DFT results

With r²SCAN+rVV10, we obtain for the reaction Al* + 3 F* + Hhfac(g) → AlF2(hfac)(g) + HF(g) at the added Al atom (originally bonded to 5 F) on α-AlF3(01-12) with a single AlF3 ad-unit (1.92 nm^2 surface supercell) (remark: this method missed its lab check on which materials etch) an overall reaction energy per atom removed of 2.56 eV.
Calculations on a regular Si–Si linkage near the (001) Si/SiO2 interface (model #3) (1.6 Å into the Si from interface 1, at a site bonded to 1 O + 3 Si) with HSE06 (remark: one site in one model; one charge is only metastable; this method missed its lab check) yield a transition level above valence band of Si (+2/+1) of -0.11 eV, a transition level below conduction band of Si (+2/+1) of 1.24 eV, a transition level above valence band of amorphous SiO2 (+2/+1) of 3.31 eV, a transition level below conduction band of amorphous SiO2 (+2/+1) of 4.16 eV, a transition level above valence band of Si (+2/0) of -0.56 eV and a transition level below conduction band of Si (+2/0) of 1.68 eV.
With LAK, we obtain for a V_O defect in the TiN(001)–m-HfO2(010)–TiN(001) sandwich (3-fold Hf-coordinated site in m-HfO2, 7.2 Å from the electrode's outermost plane at interface 2, 9.4×10¹³ cm⁻²) (remark: one site in one model; not checked against measurements) a formation energy at the electrode's Fermi level (against O2 molecules) of 6.79 eV, a scavenging energy to move this site's O into the electrode (negative if favourable) (on an inner site of the electrode's N, which is pushed towards the interface or into it) of 7.06 eV, a scavenging energy to move this site's O into the electrode (negative if favourable) (in a vacancy of N that the electrode already has) of 2.35 eV and an energy to move this site's O to the nearer interface (negative if favourable) of 1.28 eV.
Calculations on vacancy-compensated Mg-doped Pca2₁ Hf0.5Zr0.5O2, Mg on 3.12% of cation sites and vacancies on 1.56% of O sites ((111)-oriented film at +2% biaxial strain, single Zr16Hf15MgO63 special quasirandom structure) with r²SCAN+rVV10 yield a mean Bader charge of Mg of 1.77 e, a mean Bader charge of Hf of 2.73 e, a mean Bader charge of Zr of 2.69 e and a mean Bader charge of O of -1.36 e.
With r²SCAN molecular dynamics, we obtain for one impact of a neutral 35 eV Ar atom on bare Ru(0001) slab (incidence: normal, aim offset: 0.1 Å from center of widest top-layer gap, impact parameters: 1.46 Å (Ru, top) and 1.58 Å (Ru, top), slab: 0 K, depth origin: highest host atom (negative = above)) (remark: one trajectory, not a mean) a kinetic energy of the projectile (at 1 fs) of 35.04 eV, a kinetic energy of the projectile (at 6 fs) of 34.98 eV, a kinetic energy of the projectile (at 11 fs) of 34.62 eV, a kinetic energy of the projectile (at 16.1 fs) of 33.19 eV, a kinetic energy of the projectile (at 21.3 fs) of 28.23 eV and a kinetic energy of the projectile (at 27.5 fs) of 14.88 eV.
Calculations on BaAl2Si2 (space group Cmcm) (r2SCAN structure, axes a < c < b) with HSE06 + Boltzmann transport with a constant mean free path (remark: the same calculation in r2SCAN missed its lab check) yield an ordinary weak-field Hall coefficient at 295 K (negative if electron-like) (field along a) of -2.05 ×10⁻¹⁰ m³/C, an ordinary weak-field Hall coefficient at 295 K (negative if electron-like) (field along b) of -23.6 ×10⁻¹⁰ m³/C, an ordinary weak-field Hall coefficient at 295 K (negative if electron-like) (field along c) of -7.04 ×10⁻¹⁰ m³/C and an ordinary weak-field Hall coefficient at 295 K (negative if electron-like) (averaged over directions) of -10.9 ×10⁻¹⁰ m³/C.
With ωB97M-V//r²SCAN+rVV10, we obtain for the etch step *AlF3 + HCl(g) → *AlF3-Cl + H (on 1 O) (HCl splitting its H-Cl bond) on fluorinated α-Al2O3(0001), with 15.3 bridging F per nm² (1.37 nm² cell) (remark: not checked against measurements; a lower path may exist; a surface atom is also pulled from its site) an activation barrier (from the adsorbed state) of 4.63 eV, a transition-state energy (relative to the separated reactants) of 4.49 eV and an overall barrier (largest rise from any state to a later one) of 4.63 eV.
Calculations on O on C's site next to a vacancy of C in rock-salt TaC (space group Fm-3m) (in the lowest form on its migration path) with GGA-PBEsol (remark: not checked against measurements) yield a relaxation volume of -0.8 Å³.
With r²SCAN+rVV10, we obtain for HfCl4 adsorbed on the clean InAs(110) surface (undissociated, 0.64 molecules/nm²) a net Bader charge on the adsorbate of -0.27 e and a vacuum level shift on adsorption of 0.47 eV.
Calculations on a complex of tin replacing indium and aluminum replacing gallium (SnIn–AlGa) in indium gallium zinc oxide (space group P2/m) (Ga and Zn ordered in rows, charge +1, on the In site with 6 O at 2.17 to 2.23 Å, atom: Al with 5 O at 1.80 to 2.05 Å, part of the defect) with HSE06 ΔSCF on r²SCAN geometries (remark: such values missed their lab check, which had only other elements) yield a core-level Al 2p binding-energy shift (relative to Al on Ga's site at charge 0) of 0.33 eV.
Calculations on an O atom (bonded to 2 In, 1 Ga and 1 Zn at 1.91 to 2.16 Å) in non-crystalline In–Ga–Zn oxide with [In]:[Ga]:[Zn] = 2:1:1 (undefected host, quenched structure no. 4) with r²SCAN with semicore states (remark: such values missed their lab check; a learned potential made the glass) yield a quadrupole coupling C_Q of ¹⁷O of 0.42 MHz.
With transition-state theory on r²SCAN+rVV10, we obtain for tetrakis(dimethylamido)hafnium adsorbed on a full inhibitor layer of pyridine (bound by pyridine → C5H4N* + ½ H2; 4.5 per nm²) on clean TiN(100) surface (surface cell area 1.78 nm², p = 10 Pa) (remark: not checked against measurements; with estimated vibrations) a log10 of the equilibrium fractional coverage by the intact molecule, ignoring reactions (250 °C) of -9.6.
Calculations on interstitial O in amorphous Ga-Zn oxide (Ga:Zn = 1:1) (charge 0, as a peroxide ion, with O bonded to Ga at 1.94 Å, Zn at 2.05 Å, Zn at 2.06 Å, and O bonded to Zn at 1.95 Å, Zn at 2.33 Å, Zn at 2.41 Å) with r²SCAN (remark: a learned potential made the glass) yield a O-O bond length of 1.483 Å, a highest harmonic wavenumber of the defect's atoms, with the host held of 865 cm-1 and a mean Bader charge of that O of -0.71 e.
With ωB97M-V//ωB97X-D3(BJ), we obtain for the gas-phase dissociative electron attachment e⁻ + NiCl2(py) → NiCl(py)⁻ + Cl (py: pyridine) (remark: not checked against measurements; spin-contaminated) a thermochemical threshold energy at 0 K of 2.38 eV.
With PBEsol on r²SCAN geometries, we obtain for an extra Cu atom in amorphous Ta3N5 (Fermi level at mid-gap) (remark: not checked against measurements; a learned potential made the glass) a most stable charge state of 1 e.
With LAK on r²SCAN geometries, we obtain for an O atom (bonded to 2 In and 1 Ga; 2.14 Å from the defect) at interstitial H (charge -1; as a hydroxyl; nearest metals Ga at 2.7 Å, In at 2.7 Å, In at 2.8 Å, In at 2.9 Å and In at 3.1 Å) in non-crystalline In–Ga–Zn oxide with [In]:[Ga]:[Zn] = 2:2:1 (remark: such values missed their lab check; a learned potential made the glass; metals trap two of the electrons, and in HSE06 such forms are almost never as stable as charge +1) a quadrupole coupling C_Q of ¹⁷O of 5.01 MHz.
Calculations on the Al-terminated θ-CuAl2(110) / 7 atomic planes of Ta-terminated rock-salt TaN(111) / Al-terminated θ-CuAl2(110) junction (films in order from the bottom, supercell of 3/7/3 surface cells, strained ≤ 2.1% to match, close-packed rows of each film at 17° then 17° to those of the film below) with LAK + Landauer transport (remark: the same calculation in r2SCAN missed its lab check on sharp joins of pure metals; an idealized interface; may not be converged; a lower structure may exist) yield a specific resistance of 3.51 fΩ m², a mean electron reflection probability of 75.6 % and a Landauer conductance per area of 0.2152 ×10¹⁵ S/m².
Calculations on the reaction 9/2 Mo(s) + CH3CH2I(g) → 2 Mo2C(s) + 1/2 MoI2(s) + 5/2 H2(g) with r²SCAN+rVV10//rev-vdW-DF2 (remark: not checked against measurements) yield an electronic reaction energy of -0.96 eV, a reaction free energy with each gas at 1 bar (200 °C) of -2.08 eV, a reaction free energy with each gas at 1 bar (300 °C) of -2.20 eV and a reaction free energy with each gas at 1 bar (400 °C) of -2.33 eV.
With r²SCAN+rVV10, we obtain for Ca and Hf co-doped wurtzite AlN (16.7% and 16.7% of cation sites, respectively) (relaxed lattice parameters and positions (zero stress), one Al32Ca8Hf8N48 SQS, no configurational averaging) (remark: not checked against measurements) a lattice constant a of 3.298 Å and a lattice constant c of 5.140 Å.
Calculations on interstitial H in non-crystalline Ga-Zn oxide of metal ratio Ga:Zn = 1:5 (mean over samples) with HSE06 (relaxed in HSE06) + transition-state theory with r²SCAN prefactors (remark: a learned potential made the glass; the activation energy is too high, to judge by measurements) yield an activation energy of the defect's diffusivity (charge +1, 100 to 400 °C) of 1.25 eV.
Calculations on C on Si's site next to interstitial H in diamond cubic Si (space group Fd-3m) (charge 0, spin 1/2, about C3v symmetry, nucleus: Si with 1 H at 2.14 Å and 3 Si at 2.31 Å, with the most spin) with r²SCAN on HSE06 geometries yield a net spin on the atom (in its Voronoi cell) of 0.430 electrons.
With r²SCAN-D4//ωB97X-D3(BJ), we obtain for Ru(C4H6)(CO)2(g) dissociating to Ru(C4H6)(CO)(g) and CO(g) (ligand: butadiene) (remark: not checked against measurements) a bond dissociation energy at 0 K of 2.17 eV.
With rev-vdW-DF2, we obtain for an ordered monolayer of the alcohol C18H38O (R-OH → RO* + ½ H2, R = octadecyl) on (110) face of bare tungsten (surface density 4.04 molecules per nm², 2 in each cell) (remark: not checked against measurements) a reaction energy per molecule (from the uncoated surface and the gas, negative if favourable) of -3.01 eV, a reaction energy per area (from the uncoated surface and the gas, negative if favourable) of -12.2 eV/nm² and a work function of the uncoated surface of 5.09 eV.
Calculations on the surface step BH2OC(CH3)(CHC(CH3)(O))* → BHOC(CH3)(CHC(CH3)(O))* + H* on the Mo(111) surface with r²SCAN+rVV10//rev-vdW-DF2 (remark: the same calculation in rev-vdW-DF2 missed its lab check; the top lies below the separated reactants or products) yield an activation barrier from the adsorbed reactant of -0.01 eV and an energy of the transition state relative to the gas-phase reactant of -3.49 eV.